{"formula": "TlGdP2S6", "sg": "No. 4", "xc": "r2SCAN+rVV10 shifted to the HSE06 gap", "long-wavelength refractive index": 2.44, "high-frequency dielectric constant": 5.97, "optical constant n at 589 nm": 2.57, "optical anisotropy Δn in the long-wavelength limit": 0.091, "birefringence at 589 nm": 0.099, "Abbe number (νd)": 15}
{"formula": "Ag2V2O7", "sg": "No. 12", "xc": "r2SCAN shifted to the HSE06 gap", "long-wavelength refractive index": 2.94, "high-frequency dielectric constant": 8.64, "optical constant n at 589 nm": 2.04, "optical anisotropy Δn in the long-wavelength limit": 0.350, "birefringence at 589 nm": 0.903, "threshold energy for direct absorption of 1 per micrometer [eV]": 1.55}
{"formula": "CsTlTe", "sg": "No. 12", "xc": "r2SCAN+rVV10 shifted to the HSE06 gap", "long-wavelength refractive index": 2.52, "high-frequency dielectric constant": 6.34, "optical constant n at 589 nm": 3.05, "optical anisotropy Δn in the long-wavelength limit": 0.107, "birefringence at 589 nm": 0.437, "threshold energy for direct absorption of 1 per micrometer [eV]": 1.92}
{"formula": "SrLa2SnO6", "sg": "No. 148", "xc": "r2SCAN shifted to the HSE06 gap", "long-wavelength refractive index": 1.95, "high-frequency dielectric constant": 3.81, "optical constant n at 589 nm": 1.99, "optical anisotropy Δn in the long-wavelength limit": 0.057, "birefringence at 589 nm": 0.060, "Abbe number (νd)": 38}
{"formula": "Cs5P2Br2", "sg": "No. 64", "xc": "r2SCAN+rVV10 shifted to the HSE06 gap", "long-wavelength refractive index": 2.01, "high-frequency dielectric constant": 4.05, "optical constant n at 589 nm": 2.23, "optical anisotropy Δn in the long-wavelength limit": 0.157, "birefringence at 589 nm": 0.313, "threshold energy for direct absorption of 1 per micrometer [eV]": 2.33}
{"formula": "ZrWO4", "sg": "No. 141", "xc": "r2SCAN+U shifted to the HSE06 gap", "long-wavelength refractive index": 2.38, "high-frequency dielectric constant": 5.65, "optical constant n at 589 nm": 2.46, "optical anisotropy Δn in the long-wavelength limit": 0.009, "birefringence at 589 nm": 0.015, "threshold energy for direct absorption of 1 per micrometer [eV]": 3.03}
{"formula": "Na2Cr(AsO4)(CO3)", "sg": "P21/m", "xc": "r2SCAN+U shifted to the HSE06 gap", "long-wavelength refractive index": 1.65, "high-frequency dielectric constant": 2.73, "optical constant n at 589 nm": 1.67, "optical anisotropy Δn in the long-wavelength limit": 0.105, "birefringence at 589 nm": 0.112, "Abbe number (νd)": 43}
{"formula": "Fr3Sr2F7", "sg": "I4/mmm", "xc": "r2SCAN shifted to the HSE06 gap", "long-wavelength refractive index": 1.52, "high-frequency dielectric constant": 2.32, "optical constant n at 589 nm": 1.53, "optical anisotropy Δn in the long-wavelength limit": 0.002, "birefringence at 589 nm": 0.002, "Abbe number (νd)": 80}
{"formula": "Bi5Nb3O15", "sg": "Pnc2", "xc": "r2SCAN+rVV10 shifted to the HSE06 gap", "long-wavelength refractive index": 2.31, "high-frequency dielectric constant": 5.35, "optical constant n at 589 nm": 2.39, "optical anisotropy Δn in the long-wavelength limit": 0.051, "birefringence at 589 nm": 0.062, "threshold energy for direct absorption of 1 per micrometer [eV]": 4.02}
{"formula": "Tl2PbZrS4", "sg": "No. 15", "xc": "r2SCAN+rVV10 shifted to the HSE06 gap", "long-wavelength refractive index": 3.01, "high-frequency dielectric constant": 9.07, "optical constant n at 589 nm": 3.44, "optical anisotropy Δn in the long-wavelength limit": 0.068, "birefringence at 589 nm": 0.100, "threshold energy for direct absorption of 1 per micrometer [eV]": 2.40}
{"formula": "SrNiIrO6", "sg": "P312", "xc": "r2SCAN+U shifted to the HSE06 gap", "long-wavelength refractive index": 2.61, "high-frequency dielectric constant": 6.79, "optical constant n at 589 nm": 3.18, "optical anisotropy Δn in the long-wavelength limit": 0.370, "birefringence at 589 nm": 0.626, "threshold energy for direct absorption of 1 per micrometer [eV]": 1.90}
{"formula": "Na4CdU3N8", "sg": "R-3m", "xc": "r2SCAN shifted to the HSE06 gap", "long-wavelength refractive index": 2.57, "high-frequency dielectric constant": 6.59, "optical constant n at 589 nm": 2.80, "optical anisotropy Δn in the long-wavelength limit": 0.542, "birefringence at 589 nm": 0.705, "threshold energy for direct absorption of 1 per micrometer [eV]": 2.45}